Computed values

2×1-reconstructed Si0.5Ge0.5(100) surface, one Cl per dimer atom, etch step (*Ge)GeCl3 + Cl(g) → *Ge• + GeCl4(g) (Cl• breaking the last Ge-Ge back bond; once the site has reacted with 2 Cl2), starting bonds around one Ge of the site, in Å: r(Ge–Cl) = 2.17, 2.17 and 2.18, r(Ge–Ge) = 2.57, lateral cell area 1.22 nm²; transition-state theory on HSE06-D3(BJ)//r2SCAN+rVV10 with a CCSD(T) cluster correction (remark: this method missed its lab check on barriers; a lower path may exist; includes the strain of a crowded layer; one random arrangement of the alloy; semilocal DFT tends to lower or remove radicals' barriers); log10 of the unimolecular rate constant in s⁻¹ at 25 °C, adsorbed state to transition state 1.9
tetragonal (P42/nmc) Hf0.5Zr0.5O2 with uncompensated vacancies on 3.12% of the O sites, clamped to the polar phase's (111) plane at 0% biaxial strain, in its own lowest orientation, one quasi-random Hf16Zr16O62 cell; r²SCAN (remark: the same calculation in r2SCAN+rVV10 missed its lab check); ⟨ε^S⟩, static relative permittivity 75.4; clamped out-of-plane static dielectric constant, with the fourfold axis tilted about 55° from the normal 85.6; minimum principal static dielectric constant (clamped, constant strain) 18.0; intermediate principal value of the clamped static dielectric tensor 86.5; highest principal static relative permittivity at constant strain 121.7
Gd/Nb co-doped tetragonal ZrO2 (P42/nmc) with 12.5% Gd and 12.5% Nb on the cation sites, zero external stress, random alloy modelled by one Zr24Gd4Nb4O64 SQS; r2SCAN+rVV10 (remark: this method missed its lab check); ⟨ε^S⟩, static relative permittivity 35.8; minimum principal static dielectric constant (clamped, constant strain) 23.1; intermediate principal value of the clamped static dielectric tensor 41.0; highest principal static relative permittivity at constant strain 43.3
diamond-cubic Ge in Fd-3m, Zr on Ge's site, neutral, Zr relaxed off the site, 1e20 defects/cm³; r2SCAN + T-matrix and Boltzmann transport (remark: this method missed its lab check); drop in κ_lat at T = 300 K 53 %; added lattice thermal resistivity Δ(1/κL) at 300 K 18 m K/kW
vacancy-compensated Si-doped rocksalt AlN (Si on 18.8% and vacancies on 6.25% of all cation sites), zero external stress, random alloy modelled by one Al36Si9N48 SQS; HSE06 on r2SCAN+rVV10 geometries (remark: the same calculation in r2SCAN+rVV10 missed its lab check); relative energy (wurtzite phase = 0) 331.7 meV per formula unit
amorphous InGaZnO4 of low density (5.53 g/cm³), O atom (bonded to 1 In and 3 Zn at 1.92 to 2.12 Å), defect-free, quenched sample 3; r²SCAN (remark: such values missed their lab check; a learned potential made the glass; the sign means little, as η is near 1); oxygen-17 quadrupolar coupling C_Q 1.42 MHz; η (EFG) 0.90
the reactant complex of the gas-phase insertion Co(tmeda)Cl2 + SiCl2 → Co(SiCl3)(tmeda)Cl, quartet; tmeda: tetramethylethylenediamine; PBE0-D3(BJ)//ωB97X-D3(BJ) (remark: not checked against measurements); enthalpy relative to the separated reactants at 298 K -79.9 kJ mol⁻¹
beta-Ga2O3 in C2/m, No. 12, point defect Hf_Ga, Ga_oct site, defect charge +1; PBEsol; interatomic separation r(Hf-O) for the 2 O atoms closest to Hf 2.01 angstrom; harmonic hafnium–oxygen stretch constant for the 2 closest oxygen atoms 11.5 eV/Å²; Hf–O distance (3rd nearest O atom) 2.02 angstrom; spring constant for stretching between hafnium and the 3rd closest oxygen atom 10.3 eV/Å²; Hf–O distance (4th nearest O atom) 2.10 angstrom; k_stretch(Hf–O) for the 4th nearest O 6.1 eV/Å²
bare Pnma-NiSi(010) (shortest cell edge along b), surface Si atom (bonded to 4 Ni and Si, and to Si of the adsorbate; 0.1 Å above the adsorbate-free surface's top heavy atom; one of 2 alike) beside reacted SiH3 (split into SiH2 (on Ni and Si) and H (on Si)), adsorbate coverage of 0.89 per nm²; PBEsol ΔSCF on r2SCAN+rVV10 geometries (remark: its lab check passed, but had no case like this; the thin slab distorts; the surface is metastable, as it has a lower form; other products may be lower); binding energy Eb of the silicon 2p3/2 level with respect to the Fermi energy after calibration to one experimental line 99.22 eV; binding energy offset of the silicon 2p3/2 photoemission peak from the substrate's own peak -0.54 eV
hydroxylated α-cristobalite SiO2(101) with 4.9 OH/nm² as single silanols, ordered monolayer of the aminosilane C15H35NOSi (O-H* + R-SiMe2(NMe2) → O-SiMe2R* + HNMe2, R = 11-hydroxyundecyl), 2.45 × 10¹⁴ molecules/cm², 2 per cell; rev-vdW-DF2 (remark: this kind of calculation missed its lab check; such tilts were far too large); average inclination of the tails to the substrate normal 62 degrees
wurtzite GaN in P6_3mc, No. 186, P_i migration, path: the lowest for long-range travel within one plane, charge +3; r²SCAN (remark: not checked against measurements); lowest eigenvalue of the saddle-point elastic dipole tensor relative to the orientation-averaged ground state (positive for lattice expansion) -16.1 eV; second-largest eigenvalue of the migration dipole tensor P_sad − ⟨Pgs⟩, ground state averaged over its orientations, positive sign for dilation 5.3 eV; largest eigenvalue of ΔPij = Pij(saddle) − ⟨Pij(ground state)⟩ averaged over orientations (positive for lattice expansion) 18.9 eV
CH3CH(CH3)O adsorbed on the N/Ti-terminated TiN(100) surface; rev-vdW-DF2; net Bader charge of the adsorbate -0.59 e; adsorption-induced work function change at a coverage of one adsorbate per 1.07 nm² 0.12 eV; wavenumber of the stiffest harmonic adsorbate mode 3013 cm-1
Ru(chd) adsorbed on Al-terminated RuAl(100), chd: 1,3-cyclohexadiene; optB88-vdW//rev-vdW-DF2 (remark: the same calculation in rev-vdW-DF2 missed its lab check); ΔEf (vs. Ru(s), CH4(g), H2(g)) 5.32 eV
amorphous ternary In-Si-O oxide, In:Si = 14:1 by atom count; DD-RSH-CAM (Thomas-Fermi range) (remark: a learned potential made the glass; not checked against measurements; this method's gaps are too wide, to judge by measurements on In-Ga-Zn oxides; larger cells give narrower gaps); calculated gap with band-tail states included 3.52 eV
gas-phase reaction Al(C2H5)3 → AlH(C2H5)2 + C2H4; ωB97M-V//PBE0-D3(BJ) (remark: this method missed its lab check); molar reaction enthalpy at 298 K 120.7 kJ mol⁻¹
amorphous Si3N4 film surface with NH2 and NH site densities of 4.3 and 4.3 nm⁻², respectively, reaction N-H* + MoCl5 → N-MoCl4* + HCl at a full inhibitor layer of butylamine (bound by BuNH2 → C4H11N*; 1.7 per nm²), cell footprint 1.16 nm²; r2SCAN+rVV10 (remark: not checked against measurements; its edge-sharing tetrahedra may be unusually reactive; one patch of a glass that a learned potential made; the separated products may be too high; the slab has a lower form); reaction energy from the separated reactants to the separated products -1.41 eV